Compound & Space group & System & Functional & Remark & Result \\
\hline
purple plague (Al₂Au) & Fm3̄m, no. 225 & - & RPBE & not checked against measurements & ρ₀λ product (constant mean free path approximation) 10.3 ×10⁻¹⁶ Ω m² \\
Hg₃Zr & Pm3̄m, no. 221 & r2SCAN structure & r2SCAN with spin–orbit coupling & the lattice has imaginary phonons at 295 K in one or more functionals & ρ₀λ product (constant mean free path approximation) 13.7 ×10⁻¹⁶ Ω m² \\
Ga₂PdLi & Fm3̄m, no. 225 & r2SCAN structure & r2SCAN with spin–orbit coupling & - & ρ₀λ product (constant mean free path approximation) 11.5 ×10⁻¹⁶ Ω m² \\
Zn₁₁Sr & I4₁/amd, no. 141 & r2SCAN structure & HSE & - & (ρ₀λ)_a, constant mean free path 23.1 ×10⁻¹⁶ Ω m²; ρ₀λ product along c (constant mean free path approximation) 27.1 ×10⁻¹⁶ Ω m²; ρ0λ from the directionally averaged conductivity in the constant-mean-free-path approximation 24.3 ×10⁻¹⁶ Ω m² \\